DFT results

We ran CCSD(T)//ωB97X-D3(BJ) on cleavage of the HfCl–F bond in gas-phase HfFCl (remark: not checked against measurements; spin-contaminated) and found that its bond dissociation energy at 0 K is 6.80 eV. When the gas-phase dissociation RhCp(thf) → Rh(thf) + Cp (thf: tetrahydrofuran) is calculated with ωB97M-V//ωB97X-D3(BJ) (remark: not checked against measurements; a ground state's spin is unsure), the bond dissociation energy at 0 K is 3.40 eV. We ran PBE0-D3(BJ)//ωB97X-D3(BJ) on the gas-phase dissociation MoO2Cl(OtBu) → MoO2(OtBu) + Cl (remark: not checked against measurements) and found that its bond dissociation energy at 0 K is 4.31 eV. We ran PBE0-D3(BJ)//ωB97X-D3(BJ) on the gas-phase dissociation Te(NHMe)2 → Te(NHMe) + NHMe (remark: not checked against measurements) and found that its bond dissociation energy at 0 K is 1.94 eV. When the gas-phase dissociation GeMe3(OtBu) → GeMe3 + OtBu is calculated with PBE0-D3(BJ)//ωB97X-D3(BJ) (remark: not checked against measurements), the bond dissociation energy at 0 K is 3.82 eV. We ran ωB97M-V//ωB97X-D3(BJ) on the gas-phase dissociation BH3(NHMe2) → BH2(NHMe2) + H (remark: not checked against measurements) and found that its bond dissociation energy at 0 K is 4.37 eV. We ran PBE0-D3(BJ)//ωB97X-D3(BJ) on the CH3CHN + CH3 dissociation channel of the isolated NiPr molecule (parent molecule: isopropylnitrene) (remark: not checked against measurements) and found that its bond dissociation energy at 0 K is 0.94 eV. When the Ge(SH) + SH dissociation channel of the isolated Ge(SH)2 molecule is calculated with PBE0-D3(BJ)//ωB97X-D3(BJ) (remark: not checked against measurements), the bond dissociation energy at 0 K is 3.27 eV.